Simulation summary

rhombohedral lanthanum aluminate, defect pair of substitutional magnesium on the aluminum site and substitutional nitrogen on the oxygen site, in its lowest form at each charge by DFT (r2SCAN) (remark: rough, as the host's stress is far from linear; not checked against measurements) → Ω_rel for q = +2 with EF at the valence-band maximum 17.8 Å^3, relaxation volume for q = +2, EF at the CBM 16.0 Å^3, change in formation energy per unit tensile biaxial strain in the (001) plane for charge state +2 with the Fermi level at the valence band maximum -422 meV/%, strain derivative of the defect formation energy for uniaxial stress along [100] (tensile strain positive), charge state +2, EF at the VBM, minimum over defect orientations -140 meV/%, formation energy change per unit tensile strain under [100] uniaxial stress, highest value over orientations, q = +2, EF at the valence band maximum -40 meV/%
TiTaN2 (I41/amd), substitutional palladium on the nitrogen site, an ordered alloy by RPBE on r2SCAN geometries (remark: not checked against measurements) → solution energy of Pd relative to bulk Pd and N2 5.20 eV